First-principles data

cubic SmRh(110)/monoclinic Te2O5(001) junction by r2SCAN+rVV10 → shortest distance across the interface 2.16 Å, interfacial dipole shift -2.73 eV
cubic SrN2O6(100)/tetragonal XeIF7(001) junction by r2SCAN+rVV10 → work per unit area to separate the interface into two free surfaces 0.160 J/m2, shortest distance across the interface 2.68 Å, interfacial dipole shift 0.828 eV